DFT results

Within r2SCAN+rVV10, Cs2NaLi2I5 (No. 12) is found to have a Cs 5p orbital occupancy per atom of 6.0, an occupied Cs 5p band center relative to the valence band maximum of -7.08 eV, an I 5p orbital occupancy per atom of 5.7 and an occupied I 5p band center relative to the valence band maximum of -0.91 eV.
Within DFT-r2SCAN, K3(SeO4)F (No. 140) is found to have a K 3p orbital occupancy per atom of 6.0, an occupied K 3p band center relative to the valence band maximum of -10.73 eV, a Se 4p orbital occupancy per atom of 1.4, an occupied Se 4p band center relative to the valence band maximum of -4.87 eV, an O 2p orbital occupancy per atom of 5.0 and an occupied O 2p band center relative to the valence band maximum of -1.80 eV.
Within DFT-r2SCAN, LaRh4B (P6/mmm) is found to have a B 2p orbital occupancy per atom of 2.3 and a boron 2p band centre (filled states only, Fermi level at zero) of -4.36 eV.
NbNi2Pt6 (No. 12) was studied in DFT-r2SCAN, where its Nb 4d orbital occupancy per atom equals 4.1, its niobium 4d band centre (filled states only, Fermi level at zero) equals -3.92 eV, its Ni 3d orbital occupancy per atom equals 8.8, its nickel 3d band centre (filled states only, Fermi level at zero) equals -1.87 eV, its Pt 5d orbital occupancy per atom equals 8.9 and its platinum 5d band centre (filled states only, Fermi level at zero) equals -3.72 eV.
Sc2Rh5B2As (No. 127) was studied in DFT-r2SCAN, where its Sc 3d orbital occupancy per atom equals 1.7, its scandium 3d band centre (filled states only, Fermi level at zero) equals -3.22 eV, its Rh 4d orbital occupancy per atom equals 8.2, its rhodium 4d band centre (filled states only, Fermi level at zero) equals -3.50 eV, its B 2p orbital occupancy per atom equals 2.5 and its boron 2p band centre (filled states only, Fermi level at zero) equals -4.70 eV.
Within DFT-r2SCAN, Ca4Mg4Fe3H22 (No. 215) is found to have a Fe 3d orbital occupancy per atom of 7.3, an occupied Fe 3d band center relative to the valence band maximum of -0.72 eV, a H 1s orbital occupancy per atom of 1.5 and an occupied H 1s band center relative to the valence band maximum of -3.58 eV.
CsRbCdBr4 (P21/m) was studied in r2SCAN+rVV10, where its Br 4p orbital occupancy per atom equals 5.7 and its occupied Br 4p band center relative to the valence band maximum equals -1.13 eV.
Within DFT-r2SCAN, Ag6SnF12 (No. 148) is found to have a F 2p orbital occupancy per atom of 5.7 and a fluorine 2p band centre (filled states only, Fermi level at zero) of -4.39 eV.